* Na₂CeNpBr₈ (P1̄): r2SCAN+U Np–Br nearest-neighbor distance 2.86 Å, Ce–Br nearest-neighbor distance 2.87 Å, Na–Br nearest-neighbor distance 2.94 Å
* YAu3Al3 (P21/m): r2SCAN meta-GGA Au–Al nearest-neighbor distance 2.51 Å, Y–Au nearest-neighbor distance 2.96 Å
* nickel(III) sulfide (R3̄): HSE06 hybrid DFT computed smallest direct gap 0.46 eV
* MgZr₃Ti₂ (P4/mmm): r2SCAN meta-GGA volume-normalised absorption cross-section of a small spherical particle in water over 400–700 nm 15 μm²/μm³, volume-normalised absorption cross-section of a small spherical particle in water over 700–1350 nm 3.9 μm²/μm³
* PaPt₅ (F4̄3m): r2SCAN meta-GGA average Bader volume per Pa atom 17.9 Å^3, average Bader volume per Pt atom 17.2 Å^3
* ZrTa₂NbB₄ (Pmm2): r2SCAN meta-GGA bulk modulus 256 GPa
* LiZrIrPb (F4̄3m): HSE06 hybrid DFT computed smallest direct gap 2.37 eV, computed SOC-corrected band gap 1.82 eV, computed direct band gap with SOC 2.28 eV
* La₃Mo₁₄O₃₀ (P1): r2SCAN+U total magnetic moment per atom 0.00 μ_B/atom
* InTa(PO4)2(SO4) (Cc): r2SCAN meta-GGA formation energy relative to the convex hull 40 meV/atom, cohesive energy (E_coh) 5.43 eV/atom, theoretical density 3.88 g/cm³, formation energy E_f calculated with spin–orbit coupling (SOC) -2.244 eV/atom
* NaZnAlF₆ (P3̄1c): r2SCAN meta-GGA Vzz at the F nucleus -6.38 ×10²¹ V/m², EFG asymmetry parameter η at the F site 0.69
* Na₄FeCl₆F (F4̄3m): r2SCAN+U+rVV10 VB1–VB2 splitting in the spin channel of the VBM 0.00 eV
* ordered Mg₀.₇₅Hg₀.₂₅Se (P4̄3m): r2SCAN+rVV10 ΔE(VB1–VB2) 0.00 eV
* Rb₂SrV₄O₁₂ (P4/nbm): r2SCAN meta-GGA computed smallest direct gap 3.19 eV
* Sr2PtAg (Amm2): r2SCAN meta-GGA ħω_p 3.93 eV, root-mean-square Fermi velocity 6.30 ×10⁵ m/s, ρ0λ product 21.5 ×10⁻¹⁶ Ω m², min. plasma freq. 3.16 eV, highest plasma frequency ωp in any direction 4.66 eV, best-axis ρλ 16.2 ×10⁻¹⁶ Ω m²
* ordered Mg₀.₅Zn₀.₅TiPd₂ (R3̄m): r2SCAN meta-GGA mean imaginary part of the interband dielectric function from 800 to 2500 nm 31
* K7O2BrCl2 (I4/mmm): r2SCAN+rVV10 Vzz at the O nucleus 0.76 ×10²¹ V/m², EFG asymmetry parameter η at the O site 0.00, magnitude of the O quadrupole coupling constant 0.470 MHz, highest zero-field quadrupole resonance frequency of the O nuclei 0.141 MHz, Vzz at the Br nucleus -1.28 ×10²¹ V/m², EFG asymmetry parameter η at the Br site 0.00
* RbRuO₄ (I4₁/a): r2SCAN meta-GGA computed bandgap energy 0.23 eV
* YbSiCl (P-3m1): r2SCAN+rVV10 nearest-neighbour spacing d(Si–Si) 2.35 Å, Yb–Cl nearest-neighbor distance 2.73 Å
* EuAuIn (Pnma): r2SCAN meta-GGA volume-normalised absorption cross-section of a small spherical particle in water over 400–700 nm 22 μm²/μm³, volume-normalised absorption cross-section of a small spherical particle in water over 700–1350 nm 5.7 μm²/μm³
* Sc6PdSi2 (P-62m): r2SCAN meta-GGA real relative permittivity (n² − k²) at 633 nm 2.9, dielectric loss factor ε″ at 633 nm wavelength 11
* LaCoZn (C2/m): r2SCAN meta-GGA slope of ln(magnetic moment) vs. ln(volume) 2.11, modulus of hydrostatic compression 49.6 GPa
* Na₃AmBr₆ (R3): HSE06 hybrid DFT computed smallest direct gap 2.59 eV
* C₁₁H₁₀Cl₂N₂ (Cc): r2SCAN+rVV10 formation energy relative to the convex hull 280 meV/atom, cohesive energy (E_coh) 4.90 eV/atom, theoretical density 1.55 g/cm³
* Ca₂HfVO₆ (C2/m): r2SCAN+U computed bandgap energy 1.03 eV
* La₅Y₂In₄ (P2/m): r2SCAN meta-GGA stiffness coefficient c44 18.0 GPa, stiffness coefficient c55 21.0 GPa, stiffness coefficient c66 25.0 GPa, stiffness coefficient c15 2.9 GPa, stiffness coefficient c25 2.4 GPa, stiffness coefficient c35 4.0 GPa
* LiErO₂ (I4₁/amd): HSE06 hybrid DFT (remark: 4f levels left out) computed bandgap energy 5.96 eV
* LaZnGeBr (R-3m): r2SCAN+rVV10 computed smallest direct gap 1.07 eV
* Ca₂Au₃ (P4/mbm): r2SCAN meta-GGA volume-normalised absorption cross-section of a small spherical particle in water over 400–700 nm 26 μm²/μm³, volume-normalised absorption cross-section of a small spherical particle in water over 700–1350 nm 7.3 μm²/μm³
* SrAl (R3̄m): r2SCAN+rVV10 reflectivity at 450 nm 45 %, reflectivity at 550 nm 53 %, reflectivity at 633 nm 59 %, reflectivity at 650 nm 59 %
* PtAgBi₆ (R3̄): r2SCAN+rVV10 ħω_p (intraband, unscreened) 4.60 eV, lowest plasmon frequency 13.98 eV, plasmonic FOM (−Re ε/Im ε) at 633 nm 0.86, solar absorptance of an opaque sample 25 %, T_lum (film thickness 10 nm) 18 %, hyperbolic window width 0.00 eV
* LaZn2P2 (P-3m1): r2SCAN meta-GGA Zn–P nearest-neighbor distance 2.44 Å, La–P nearest-neighbor distance 3.04 Å
* Y3Ni4Sn2 (C2/m): r2SCAN meta-GGA avg. Bader charge (Y) 1.62 e, avg. Bader charge (Ni) -0.90 e, avg. Bader charge (Sn) -0.63 e